DFT results

Pt$_2$Si$_3$C$_3$Sn$_2$ [No. 156], neutral carbon-site vacancy (V$_{\mathrm{C}}$) (next to 1 Si), 40 atoms per supercell by DFT-PBEsol → density of states within about 0.4 eV of the Fermi energy 0.232 states/eV per atom
MnB2 [P6/mmm], Ag substituting for Mn, 1 in 8 by DFT-PBEsol → a-axis lattice constant 3.001 Å, cell parameter along the c axis 2.999 Å, average bond length at the dopant site (12 nearest neighbors) 2.354 Å, lattice volume change on a per-atom basis 5.050 %
AlGaMgO$_4$ [No. 160], (11-20) slab, 7.9 Å thick layer by SCAN → computed minimum direct band gap 2.836 eV
AgCu$_2$Al$_3$O$_6$ [No. 12] by DFT-PBEsol → a-axis lattice constant 14.22 Å, b-axis length 2.860 Å, cell parameter along the c axis 6.671 Å, mass density 5.559 g/cm3, ⟨d$_{NN}$⟩ 1.887 Å, angle β between the conventional lattice vectors a and c 114.9 degrees
GaAl$_2$N$_3$, film with its surfaces parallel to the (010) planes, ≈14-Å-thick layer, film plane {110} in the underlying cubic frame, outermost Al exchanged for In by revTPSS → E$_{vac}$ − E$_{VBM}$ 4.5 eV
La$_2$ScAlO$_6$ [No. 148], (11-20) slab, 5.6 Å thick layer by DFT-PBEsol → ⟨d$_{NN}$⟩ 1.979 Å, film thickness t from the outermost nuclear positions 4.755 Å, shortest interatomic contact 1.836 Å
InGaSeTe [R3m], sheet, 2 layers by HSE06@PBE → computed band gap E$_g$ 0.9 eV
LiSn$_2$As$_2$ [No. 166], (11-20) slab, 6.0 Å thick layer by DFT-r2SCAN → density of states within about 0.2 eV of the Fermi energy 0.220 states/eV per atom
Ag$_2$Ti$_2$SiGe [No. 31], (100) slab, 7.6 Å thick layer by DFT-PBEsol → density of states within about 0.2 eV of the Fermi energy 0.939 states/eV per atom
gallium monosulfide (GaS) [No. 187], free-standing 2D crystal, 2L by HSE06@PBE → E$_{vac}$ − E$_{VBM}$ 6.4 eV; vs expt.: GaS (P63/mmc): ionisation energy = 6.5 eV
Hg3Li [P63/mmc], (0001) surface, 4.8 Å film by DFT-r2SCAN (remark: doubtful) → density of states within about 0.2 eV of the Fermi energy 0.597 states/eV per atom
ordered Sb$_2$S$_{2.5}$Se$_{0.5}$ [No. 1], substitutional tin impurity at the antimony site (Sn$_{\mathrm{Sb}}$) (site 2 of 4), substitution level 1/12 by DFT (LDA) → computed largest spacing between adjacent energy levels near the Fermi level 0.219 eV, computed energy separation between the highest filled and lowest empty states 0.000 eV
Ti$_2$NbN$_3$ [No. 71], (001) slab, 9.2 Å thick layer by DFT-PBE → surface energy per unit area 2.4 J m⁻²
TaVC [No. 156], (11-20) slab, 4.5 Å thick layer by DFT-PBEsol → workfunction 3.8 eV
PbSiO4 [Pmn21] by DFT-PBE (remark: doubtful: it includes the strain energy of another functional's geometry) → enthalpy of formation -1.3 eV per atom
TiSiC$_2$ [No. 160], biaxially strained by -1% in the ordered crystal's own (0001) plane by LAK → computed largest spacing between adjacent energy levels near the Fermi level 1.701 eV, computed energy separation between the highest filled and lowest empty states 1.701 eV
Si$_4$N$_4$SeO [No. 8], neutral nitrogen self-interstitial (N$_{\mathrm{i}}$), 30 atoms per supercell by DFT-PBEsol (remark: doubtful) → largest on-site spin moment 0.506 Bohr magnetons
ordered In$_{0.5}$Al$_{1.5}$O$_3$ [No. 146], neutral oxygen-site vacancy (V$_{\mathrm{O}}$) (3-fold site), 40-atom host supercell, chemical potentials taken from the elemental phases by DFT-PBEsol (remark: doubtful: it includes the strain energy of another functional's geometry) → energy of formation 6.2 eV
barium carbonate (BaCO$_3$) [No. 160], (11-20) slab, 8.1 Å thick layer by HSE06@PBE → computed minimum direct band gap 5.551 eV
rutile titanium(IV) oxide [No. 136], (100) slab, 11.5 Å thick layer by DFT-PBEsol → computed band gap E$_g$ 2.1 eV; vs expt.: bulk TiO2 (rutile, P42/mnm): band gap = 3.0 eV
Cd$_2$ZnS$_3$ [No. 5] by DFT-r2SCAN → computed band gap E$_g$ 1.8 eV
YInN$_2$ [No. 123], (110) slab, 7.2 Å thick layer by DFT-PBEsol → ⟨d$_{NN}$⟩ 2.323 Å, film thickness t from the outermost nuclear positions 4.757 Å, shortest interatomic contact 2.284 Å
yttrium nickel borocarbide (YNi$_2$B$_2$C) [No. 69] by DFT-PBEsol → V/N 11 Å³/atom
In4TeSeS2 [P3m1] by PBE+D3(BJ) → V/N 29 Å³/atom
SnGeSi$_2$O$_8$ [No. 35], neutral germanium antisite on the silicon site (Ge$_{\mathrm{Si}}$) (site 1 of 2), 24-atom host supercell, chemical potentials taken from the elemental phases by DFT-PBEsol (remark: doubtful) → energy of formation 2.9 eV
YScInN$_3$ [No. 44], (010) slab, 9.5 Å thick layer by DFT-PBE → ⟨d$_{NN}$⟩ 2.274 Å, film thickness t from the outermost nuclear positions 7.121 Å, shortest interatomic contact 2.195 Å
Cu2WP2Cl2, neutral Cl vacancy in a sheet, 28-atom cell by DFT-r2SCAN (remark: doubtful) → CBM depth below vacuum 4.6 eV
PtCo3 [Cmmm] by MACE-MPA-0 (machine-learned potential) → V/N 12 Å³/atom
Li3Mg2, (110) film, about 9 Å thick, with Cd for the outermost Li by DFT-PBEsol → workfunction 4.0 eV
GeSnO4 [P21/c] by DFT-PBE → computed largest spacing between adjacent energy levels near the Fermi level 0.773 eV, computed energy separation between the highest filled and lowest empty states 0.773 eV
GaAl5Sb2As4 [Pmm2] by PET-MAD-S 1.6 (machine-learned potential) → compression modulus 61 GPa
ZrSn2SeS5, sheet by WC (remark: doubtful) → E$_{vac}$ − E$_{VBM}$ 6.4 eV